First-principles data

| Crystal | Space group | Case | Functional | Remark | Result |
|---|---|---|---|---|---|
| AlCpI adsorbed on Al/Cu-terminated η2-CuAl(001) (axes b < c < a) | - | - | r²SCAN+rVV10//rev-vdW-DF2 | the same calculation in rev-vdW-DF2 missed its lab check; an adsorbate has partly split | formation energy referenced to solid Al and gas-phase CH₄, HI and H₂ 4.13 eV |
| cubic tungsten | Pm3̄n, no. 223 | diffusion of interstitial helium | RPBE + harmonic transition-state theory on rescaled r²SCAN geometries and vibrations | not checked against measurements; rough, as the barrier is comparable to kT; most of the impurity would be trapped at vacancies, so a measured diffusivity would be lower | log10 of the diffusion coefficient in m²/s at 100 °C -8.2; log10 of the diffusion coefficient in m²/s at 400 °C -7.7; log10 of the diffusion coefficient in m²/s at 800 °C -7.5; Arrhenius activation energy Ea of diffusion at 400 °C 0.08 eV; base-10 logarithm of the Arrhenius prefactor for diffusion in m²/s at 400 °C -7.1 |
| Mg-doped wurtzite BeO with Mg on 25% of cation sites | - | zero stress, one Be₃₆Mg₁₂O₄₈ SQS supercell, coherent switching path through the planar layered-hexagonal structure | r²SCAN+rVV10 | - | transition-state cell volume normalised by the number of cation sites 16.73 Å³; c/a ratio at the transition state 1.634; computed bandgap energy (at the transition state) 5.5 eV |
| Ga-Zn-O in the amorphous phase (Ga:Zn at. ratio 1:5) | - | Zn atom (bonded to 5 O at 2.01 to 2.11 Å), quenched sample no. 3, free of defects | r2SCAN meta-GGA | such values missed their lab check; a learned potential made the glass | zinc-67 quadrupolar coupling C_Q 13.7 MHz; quadrupole asymmetry parameter η 0.56 |
| single Zr atom on suspended single-layer 1T-ZrS₂ with one V_S in the top face | - | - | r²SCAN+rVV10 | not checked against measurements | barrier to cross the sheet from its most stable binding site 2.29 eV |
| orthorhombic ordered Mg₀.₅Zn₀.₅O | Pmc2₁, no. 26 | zinc-site gadolinium (GdZn), ordered compound, μi set to the pure elements | r²SCAN with HSE06 band edges | the guest's 4f shell is frozen; not checked against measurements | defect formation energy at mid-gap -4.32 eV; lowest-formation-energy charge state at midgap 1 e |
| N on Si's site with added H near the interface of nitrided SiO2 on 4H-SiC(11-20) | - | 2.3 Å from interface 1, 4H-SiC side | r2SCAN meta-GGA | one site in one model; includes a wider rearrangement of the stack; the passivant doesn't stay bonded at the defect; not checked against measurements | binding energy of H (positive for bound) referenced to the H interstitial 6.8 Å deep in 4H-SiC, EF at midgap of 4H-SiC 3.14 eV; H binding energy, interstitial reference 6.8 Å into the 4H-SiC (positive = bound), n-type limit with EF at the 4H-SiC CBM 2.07 eV |
| hydroxylated monoclinic ZrO2(001), with 7.5 bridging OH per nm² | - | band of the O-H stretch of hydrogen-bonded OH bonded to two Zr (the lower in wavenumber of 2 such; one mode per cell) at the reacting site after the step O-H* + MoO2Cl2 → O-MoO2Cl* + HCl, 1.1 nm² cell | r²SCAN+rVV10 | such values missed their lab check in r2SCAN+rVV10; the product may have lower forms | ω_harm 3196 cm⁻¹; harmonic wavenumber with deuterium substituted for hydrogen 2329 cm⁻¹ |
| Ga-site vacancy close to the Al₂SiO₅/GaN(0001) interface | - | depth 6.1 Å in GaN, interface 1 = Ga-polar (0001) GaN meeting Al₂SiO₅, 4 N nearest neighbours | HSE06 hybrid DFT | one site in one model; the defect moves or rebonds away from this site; not converged with the cell's size; a broken-symmetry spin state; this method missed its lab check | effective correlation energy U_eff at charge state +2 0.69 eV |
| cubic diamond (carbon) | - | complex of a nitrogen substitutional and a tin substitutional (NC–SnC), Q = 0, S = 1/2, point group ~Cs | HSE06 hybrid DFT | - | N↑ − N↓ summed over all C atoms 0.80 electrons; N↑ − N↓ summed over all N atoms 0.19 electrons; N↑ − N↓ summed over all Sn atoms 0.01 electrons |
| In-Ga-O in the amorphous phase (In:Ga at. ratio 3:1) | - | In atom (bonded to 6 O; 3.18 Å from the defect) at an O vacancy holding two H (charge +2; as one H on metal and a hydroxyl; the missing O was bonded to 3 In and 1 Ga; nearest metals Ga at 2.0 Å, In at 2.1 Å, In at 2.2 Å, In at 2.4 Å and In at 3.6 Å) | r2SCAN meta-GGA | not checked against measurements; a learned potential made the glass; without the cell's charged background, about 0.2 eV higher per unit of positive charge; with the core hole its sign may differ | In 1s binding energy shift without final-state effects, relative to the In average in the defect-free film -0.15 eV; defect-induced initial-state shift in the In 1s binding energy of the same atom 0.20 eV |
| O vacancy near the interface of Al₂O₃/SiO₂ on Si(001) | - | 1.4 Å deep in a-SiO₂ on the lower Si(001) face, interface 4, 2 Si neighbours | HSE06 hybrid DFT | one site in one model; shallow levels aren't counted | charge state stable for all Fermi levels in the Si band gap 0.00 e |
| the reaction CH3CH* + O* → CH3C* + OH* on Rh(100) | - | - | harmonic transition-state theory on RPBE//rev-vdW-DF2 | - | 200 °C forward rate constant per site at unit coverages, log10(k/s⁻¹) 7.0; 300 °C forward rate constant per site at unit coverages, log10(k/s⁻¹) 7.9; 400 °C forward rate constant per site at unit coverages, log10(k/s⁻¹) 8.6; log10 of the site-normalized backward rate constant in s⁻¹ at unit coverages, 300 °C 0.3 |
| In-Zn-O in the amorphous phase (In:Zn at. ratio 2:1) | - | O atom (bonded to 1 In and 3 Zn; 2.74 Å from the defect) at interstitial H (charge -1; as a hydroxyl; nearest metals Zn at 2.4 Å, In at 2.5 Å, Zn at 2.8 Å, Zn at 2.8 Å and Zn at 2.9 Å) | HSE06 on r²SCAN geometries | such values missed their lab check; a learned potential made the glass; it may ionize in a larger cell; metals trap two of the electrons, and in HSE06 such forms are almost never as stable as charge +1; includes a lasting rearrangement of the glass | ¹⁷O quadrupole coupling constant (C_Q) 2.73 MHz |
| second transition state of Sn-O bond breaking during aqueous etching of SnO₂ with H₃PO₄ (modeled by the Sn(OH)₃-OSn(OH)₃ cluster) | - | no further explicit waters, etchant at 1 mol/L, a path on which the metal first binds the new group; at this point: Sn-O forms and H transfer | ωB97M-V/SMD//B3LYP-D4 | - | WBI of the Sn–O bond to the leaving group 0.39; IAO net charge q(Sn) of the central atom 2.00 e; IAO partial charge of the leaving oxygen atom -0.84 e; Sn-O Wiberg bond order (forming bond) 0.13 |
| cubic yttrium oxide | Ia3̄, no. 206 | yttrium-site calcium (CaY), charge 0, spin 1/2, on the Y site with 6 O at a mean 2.28 Å, about C1 symmetry, nucleus: O with 3 Y at 2.24 to 2.28 Å and 1 Ca at 2.37 Å, 2.96 Å from the atom with the most spin | HSE06 hybrid DFT | a lower, rearranged state exists | site-projected net spin of p character (PAW sphere) 0.024 electrons |
| clean MgO(100) surface | - | one impact of a neutral 25 eV H atom, incident along the normal, on a line that passes 1.09 Å from O at the top and 1.11 Å from Mg at the top, slab at 0 K | r²SCAN molecular dynamics | not checked against measurements; the slab is thin for this impact; one trajectory, not a mean | kinetic energy of the transmitted H 20.18 eV; share of its energy that the transmitted H keeps 80.7 %; exit angle of the transmitted H (from the normal) 10 degrees; scattering angle of the transmitted H (from its incident direction) 10 degrees |
| a Ga dangling bond (backed by three N) with added SH near the interface of Al2O3 on Al0.25Ga0.75N(0001) | - | 0.8 Å into the Al0.25Ga0.75N from interface 1, the Ga face, (0001), of Al0.25Ga0.75N against Al2O3 | HISS | one site in one model; the site was built around H, so may be tight; a lower structure may be missing; the passivant also bonds to other atoms; a nearby site is lower; a lower state of another sort isn't counted; its depth differs with its charge; not checked against measurements | SH dissociation energy to the free SH radical, Fermi level at the valence-band edge of Al₀.₂₅Ga₀.₇₅N 1.26 eV |
| gas-phase abstraction Ti(N(CH3)2)2Cl2 + O → Ti(CH3NCH2)(N(CH3)2)Cl2 + OH | - | - | transition-state theory with Eckart tunneling on r²SCAN-D4//ωB97X-D3(BJ) | not checked against measurements; in ωB97M-V at 300 °C it's limited by collisions, so only an upper bound; overstated, as the saddle lies below the reactants; the pair may be trapped as a complex | base-10 logarithm of the limiting high-pressure rate constant k∞ in cm³ molecule⁻¹ s⁻¹ at 100 °C -9.2; base-10 logarithm of the limiting high-pressure rate constant k∞ in cm³ molecule⁻¹ s⁻¹ at 200 °C -9.2; base-10 logarithm of the limiting high-pressure rate constant k∞ in cm³ molecule⁻¹ s⁻¹ at 300 °C -9.1; base-10 logarithm of the limiting high-pressure rate constant k∞ in cm³ molecule⁻¹ s⁻¹ at 400 °C -9.1 |
| monoclinic gallium oxide | - | complex of gallium-site aluminum and gallium-site zinc (AlGa–ZnGa), charge 0, spin 1/2, on the Ga site with 4 O at a mean 1.84 Å and the Ga site with 6 O at a mean 2.00 Å, about C1 symmetry, nucleus: O with 3 Ga at 1.86 to 2.00 Å, 2.45 Å from the atom with the most spin | r²SCAN on HSE06 geometries | in a test radical the isotropic part was over 25% off the all-electron value | isotropic ¹⁷O hyperfine constant A_iso -46.0 MHz; electron–nuclear dipolar coupling constant T for ¹⁷O (A∥ = A_iso + 2T) -34.9 MHz |
| yttrium solute at the Σ3[11̄0](111) symmetrical tilt grain boundary in body-centered cubic molybdenum | - | 0.69 nm² per solute atom | r2SCAN meta-GGA | only its sign was checked against measurements | ΔW_sep per solute atom (Rice-Wang), as-cleaved solute site, negative for embrittlement -0.24 eV; ΔW_sep (solute at its as-cleaved surface site) -0.06 J/m² |
| initially bare Cu(111), then modified (added I: 6.1 per nm²) | - | recoil ejection of CuI from the surface, kick along the outward normal to the group CuI as a whole with ligands that it shared with its neighbours, which has 9 Cu-Cu and 2 I-Cu bonds to the surface and whose Cu lies 2.22 Å below the highest atom, 0.66 nm² cell at 0 K, one trajectory after a recoil of 5.973 eV | r²SCAN molecular dynamics | - | largest slab-atom displacement at the moment the ejected CuI comes clear 2.09 Å |
| diamond cubic silicon | - | complex of a gold substitutional and the silicon self-interstitial (Au_Si–Siᵢ), total spin moment of 0 μB in the +1 charge state and 1 μB in the 0 charge state | r2SCAN meta-GGA | it has rearranged away from the named sites; one charge is never the lowest (negative U); one vibration describes it poorly; such values missed their lab check | Huang–Rhys factor S for relaxation in charge state +1 from the geometry of charge state 0 28; ħΩ (charge +1, +1/0 configuration coordinate) 6 meV; ħΩ (charge 0, +1/0 configuration coordinate) 8 meV |
| amorphous mixed oxide of indium, gallium and zinc in the atomic proportions 3:2:1 | - | Ga atom (bonded to 4 O; 3.48 Å from the defect) at an O vacancy (charge 0; the missing O was bonded to 1 In, 1 Ga and 1 Zn; nearest metals Zn at 1.5 Å, Ga at 1.7 Å, In at 2.5 Å, In at 3.1 Å and Ga at 3.4 Å) | r2SCAN meta-GGA | not checked against measurements; a learned potential made the glass; with the core hole its sign may differ | Ga 1s binding energy shift without final-state effects, relative to the Ga average in the defect-free film 0.27 eV; defect-induced initial-state shift in the Ga 1s binding energy of the same atom 0.00 eV |